Calculated properties

formula; space group; method; net spin moment [μB per atom]
TlIn₂Bi; P4/mmm, #123; r2SCAN meta-GGA; 0.00
ilmenite magnesium metastannate; -; r2SCAN meta-GGA; 0.00
Zn₂GaAsS₂; Cmc2₁, #36; r2SCAN meta-GGA; 0.00
AgGaTeS; I2₁2₁2₁, #24; r2SCAN meta-GGA; 0.00